First-principles data

| Crystal | Symmetry | Functional | Result |
|---|---|---|---|
| HfZrMnIr | F-43m | r2SCAN | PDOS(EF) of hafnium 5d orbitals per eV per atom of Hf 0.15; PDOS(EF) of zirconium 4d orbitals per eV per atom of Zr 0.16; PDOS(EF) of manganese 3d orbitals per eV per atom of Mn 0.19; PDOS(EF) of iridium 5d orbitals per eV per atom of Ir 0.067 |
| Fe₂Ga₉ | P2₁/c | r2SCAN | PDOS(EF) of iron 3d orbitals per eV per atom of Fe 0.71; PDOS(EF) of gallium 4s orbitals per eV per atom of Ga 0.034; PDOS(EF) of gallium 4p orbitals per eV per atom of Ga 0.15 |
| Ca3ScAg4 | P4/mmm | r2SCAN | PDOS(EF) of calcium 3d orbitals per eV per atom of Ca 0.85; PDOS(EF) of scandium 3d orbitals per eV per atom of Sc 1.25; PDOS(EF) of silver 4d orbitals per eV per atom of Ag 0.048 |
| ScMgRhIr | F-43m | r2SCAN | PDOS(EF) of scandium 3d orbitals per eV per atom of Sc 0.33; PDOS(EF) of rhodium 4d orbitals per eV per atom of Rh 0.36; PDOS(EF) of iridium 5d orbitals per eV per atom of Ir 0.34 |
| Y₂Pt₆ZnB | R-3m | r2SCAN | PDOS(EF) of yttrium 4d orbitals per eV per atom of Y 0.38; PDOS(EF) of platinum 5d orbitals per eV per atom of Pt 0.20; PDOS(EF) of zinc 3d orbitals per eV per atom of Zn 0.009; PDOS(EF) of boron 2p orbitals per eV per atom of B 0.33 |
| BaEu2PtO5 | P-4b2 | r2SCAN | PDOS(EF) of barium 5d orbitals per eV per atom of Ba 0.024; PDOS(EF) of europium 5d orbitals per eV per atom of Eu 0.023; PDOS(EF) of europium 4f orbitals per eV per atom of Eu 1.57; PDOS(EF) of platinum 5d orbitals per eV per atom of Pt 0.69; PDOS(EF) of oxygen 2p orbitals per eV per atom of O 0.20 |
| AgIr2O6 | P-31m | r2SCAN | PDOS(EF) of silver 4d orbitals per eV per atom of Ag 0.38; PDOS(EF) of iridium 5d orbitals per eV per atom of Ir 0.86; PDOS(EF) of oxygen 2p orbitals per eV per atom of O 0.30 |
| Zr5Fe6Al | Immm | r2SCAN | PDOS(EF) of zirconium 4d orbitals per eV per atom of Zr 0.50; PDOS(EF) of iron 3d orbitals per eV per atom of Fe 0.80; PDOS(EF) of aluminum 3p orbitals per eV per atom of Al 0.42 |
| CaZrIr4Si4 | P4/mmm | r2SCAN | PDOS(EF) of calcium 3d orbitals per eV per atom of Ca 0.097; PDOS(EF) of zirconium 4d orbitals per eV per atom of Zr 0.71; PDOS(EF) of iridium 5d orbitals per eV per atom of Ir 0.18; PDOS(EF) of silicon 3p orbitals per eV per atom of Si 0.082 |
| ordered Ga₀.₇Al₀.₃ | C2/m | r2SCAN | PDOS(EF) of gallium 4s orbitals per eV per atom of Ga 0.12; PDOS(EF) of gallium 4p orbitals per eV per atom of Ga 0.24; PDOS(EF) of aluminum 3p orbitals per eV per atom of Al 0.22 |
| Sr2NiIrZn6 | R-3m | r2SCAN | PDOS(EF) of strontium 4d orbitals per eV per atom of Sr 0.66; PDOS(EF) of nickel 3d orbitals per eV per atom of Ni 0.41; PDOS(EF) of iridium 5d orbitals per eV per atom of Ir 0.38; PDOS(EF) of zinc 3d orbitals per eV per atom of Zn 0.009 |
| Mn₂Pd₉Ga | P4/mmm | r2SCAN | PDOS(EF) of manganese 3d orbitals per eV per atom of Mn 0.19; PDOS(EF) of palladium 4d orbitals per eV per atom of Pd 0.83; PDOS(EF) of gallium 4s orbitals per eV per atom of Ga 0.086; PDOS(EF) of gallium 4p orbitals per eV per atom of Ga 0.20 |
| La₃Ag | Imm2 | r2SCAN | PDOS(EF) of lanthanum 5d orbitals per eV per atom of La 0.98; PDOS(EF) of lanthanum 4f orbitals per eV per atom of La 0.092; PDOS(EF) of silver 4d orbitals per eV per atom of Ag 0.051 |
| MoMnGaC | P63mc | r2SCAN | PDOS(EF) of molybdenum 4d orbitals per eV per atom of Mo 0.66; PDOS(EF) of manganese 3d orbitals per eV per atom of Mn 0.84; PDOS(EF) of gallium 4s orbitals per eV per atom of Ga 0.033; PDOS(EF) of gallium 4p orbitals per eV per atom of Ga 0.10; PDOS(EF) of carbon 2p orbitals per eV per atom of C 0.069 |
| Dy₃Cu₄Ge₄ | Immm | r2SCAN | PDOS(EF) of dysprosium 5d orbitals per eV per atom of Dy 0.31; PDOS(EF) of copper 3d orbitals per eV per atom of Cu 0.082; PDOS(EF) of germanium 4s orbitals per eV per atom of Ge 0.011; PDOS(EF) of germanium 4p orbitals per eV per atom of Ge 0.17 |
| La₃RuAl₃Sn₂ | P-62m | r2SCAN | PDOS(EF) of lanthanum 5d orbitals per eV per atom of La 0.61; PDOS(EF) of lanthanum 4f orbitals per eV per atom of La 0.040; PDOS(EF) of ruthenium 4d orbitals per eV per atom of Ru 0.53; PDOS(EF) of aluminum 3p orbitals per eV per atom of Al 0.26; PDOS(EF) of tin 5s orbitals per eV per atom of Sn 0.007; PDOS(EF) of tin 5p orbitals per eV per atom of Sn 0.13 |